First-principles data

Compound & Symmetry & System & Method & Remark & Result \\
\hline
Ag3 Au1 Ba2 Sn4 & P-4m2 & palladium replacing gold (PdAu), site fraction 1/4 & HSEsol & - & mean density of states in a window of roughly ±0.4 eV centred on E_F 0.402 states/eV per atom \\
MgPd2Ag & P4/mmm & Au substituting for Pd, 1 in 16 & HSEsol & doubtful: the average over energy may be far from the value at the Fermi level itself, and can even change the other way & mean density of states in a window of roughly ±0.4 eV centred on E_F 0.217 states/eV per atom \\
Ag8 In3 Sr3 & C2/m & neutral antisite indium on the silver sublattice (InAg) (6-fold site), 28-atom supercell & HSE06 & - & mean density of states in a window of roughly ±0.4 eV centred on E_F 0.383 states/eV per atom \\
SrCa3Zn & Cm & - & r²SCAN & - & mean density of states in a window of roughly ±0.4 eV centred on E_F 1.037 states/eV per atom \\
Au1 Ga2 La1 & R-3m & neutral antisite lanthanum on the gold sublattice (LaAu), 32-atom supercell & r2SCAN+SOC & - & mean density of states in a window of roughly ±0.4 eV centred on E_F 0.431 states/eV per atom \\
C5 Mo2 Si2 Ta1 & P3m1 & neutral lithium interstitial defect (Li_i), 40-atom supercell & r²SCAN & - & mean density of states in a window of roughly ±0.4 eV centred on E_F 0.442 states/eV per atom \\
Sc10Ga3As3 & P-62m & Ge substituting for Ga, 1 in 6 & HSE06 & - & mean density of states in a window of roughly ±0.4 eV centred on E_F 0.434 states/eV per atom \\
Ba2CuGe3 & Fmmm & neutral Cu-on-Ge antisite (site 1 of 2), 24-atom cell & LDA & - & mean density of states in a window of roughly ±0.4 eV centred on E_F 0.487 states/eV per atom \\
Pt2 Ta1 & I4/mmm & - & PBEsol & - & mean density of states in a window of roughly ±0.4 eV centred on E_F 0.402 states/eV per atom \\
Co2 Ga3 Ni1 & P4/mmm & copper replacing cobalt (CuCo), site fraction 1/8 & PBEsol & - & mean density of states in a window of roughly ±0.4 eV centred on E_F 0.564 states/eV per atom \\
Ag2 Co5 Cu1 & P3m1 & cadmium replacing silver (CdAg) (next to 6 Ag and 6 Co), 25% Cd doping & HSE06 & doubtful: the cell isn't fully relaxed & mean density of states in a window of roughly ±0.4 eV centred on E_F 0.250 states/eV per atom; spin polarisation in the vicinity of the Fermi level -9.99 %; net μ_spin per cell 20.61 μB; maximum local spin moment 2.265 μB \\
tin ditelluride & C2/m & selenium replacing tellurium (SeTe), site fraction 1/16 & rVV10 & - & mean density of states in a window of roughly ±0.4 eV centred on E_F 0.628 states/eV per atom \\
Pd1 Pt5 W2 & C222 & - & r²SCAN & - & mean density of states in a window of roughly ±0.4 eV centred on E_F 0.611 states/eV per atom; energy of mixing ΔE_mix (reference states: WPd3 and WPt3, both in space group I4/mmm) -14.05 meV per atom \\
In3 Zn2 & P6_3/mmc & - & r2SCAN+D3(BJ)-ATM+SOC & - & mean density of states in a window of roughly ±0.4 eV centred on E_F 0.352 states/eV per atom \\
Sc2V2Ge2N & I4/mmm & - & HSE06 & doubtful: the cell's symmetry or starting geometry may have kept it from a lower structure & mean density of states in a window of roughly ±0.4 eV centred on E_F 0.621 states/eV per atom \\
MgRh4Zn2Ge & P4/mmm & neutral Ge vacancy, 32-atom cell & PBEsol & - & mean density of states in a window of roughly ±0.4 eV centred on E_F 0.551 states/eV per atom \\